DFT results

| Formula | Space group | Theory | Remark | ΔH_mix relative to Li2Se (Fm-3m) and Li2S (Fm-3m) [meV atom⁻¹] |
|---|---|---|---|---|
| Li8SeS3 | #221 | PBE+D3(BJ) | doubtful: it includes the strain energy of another functional's geometry | 5.315 |